At the PET-MAD-S 1.6 (machine-learned potential) level, a (010)-oriented surface of LiC (Immm, orthorhombic) (12.0 Å thick film) shows a surface energy of 0.95 J/m2.
At the PBE+D4 level, Tl3AlGa2Se5Te (Cm) (remark: doubtful: the gap is so narrow that the bands may be crossed or inverted) shows a calculated band gap of 0.06 eV.
At the PBE+D3(BJ) level, Mo$_2$NbS$_6$ (Cm, monoclinic) shows a volume of 17.3 Å³/atom.
According to r2SCAN meta-GGA, a (001)-oriented surface of WCoP (Pnma, orthorhombic) (13.4 Å thick film) (remark: doubtful: it includes the strain energy of another functional's geometry) has a surface energy of 2.56 J/m2.
At the DFT (PBEsol) level, neutral copper in an interstitial position in ordered Ge$_{0.5}$Si$_{4.5}$C (Pm, monoclinic) (24-atom host supercell) shows a largest shift of a host atom of 0.196 Å.
According to r2SCAN meta-GGA, a (010)-oriented surface of Al$_2$Ga$_2$P$_3$As (Cm, monoclinic) (3.9 Å thick film) has a calculated band gap of 2.33 eV.
According to PW91, the (0001) surface of δ-Al3Ni2 (P-3m1) (19.6 Å film) has a density of states within about 0.2 eV of the Fermi level of 0.261 states/eV per atom.
According to optB88-vdW, a (10$\bar{1}$0)-oriented surface of w-BN (8.8 Å thick film) (remark: doubtful: it includes the strain energy of another functional's geometry) has a surface energy of 2.59 J/m2.
According to DFT (PBE), a (110)-oriented surface of Ti$_2$CN (P4/mmm, tetragonal) (8.6 Å thick film) has a mean distance to the nearest neighbour of 2.076 Å, a distance between the film's outermost nuclei of 6.559 Å and a shortest distance between two atoms of 1.987 Å.
At the DFT (PBE) level, Hf3W3C5N (P31m) shows a density of states within about 0.4 eV of the Fermi level of 0.485 states/eV per atom.
According to RPBE, a neutral Si vacancy in NiSi2 (Fm-3m) (24-atom cell, Ni-rich) (remark: doubtful: it includes the strain energy of another functional's geometry) has a formation energy of 0.28 eV.
According to MACE-MPA-0 (machine-learned potential), cubic RuBaO$_3$ has a bulk modulus of 158 GPa.
At the HSEsol level, Zr substituting for Lu in LuYO3 (P3m1) (under +1% of biaxial strain in the (0001) plane, 1 in 6) shows a calculated widest gap near the Fermi level of 5.222 eV and a calculated gap between filled and empty levels of 0.000 eV.
At the PET-OMAD-S (machine-learned potential) level, hexagonal Na3Bi (P63/mmc) shows a volume of 30.6 Å³/atom.
According to DFT (PBEsol), a (010)-oriented surface of TaCrO$_4$ (Cmmm, orthorhombic) (9.8 Å thick film) (remark: doubtful: differences from other cells or methods may come from unequal k-meshes, smearings or other settings) has a largest spin moment on one atom of 2.312 μB.
According to DFT (PBEsol), a neutral missing hydrogen atom in Mn$_2$NH (R$\bar{3}$m, rhombohedral) (relative to the pure elements, supercell of 28 atoms) (remark: doubtful: it includes the strain energy of another functional's geometry) has a formation energy of 0.42 eV.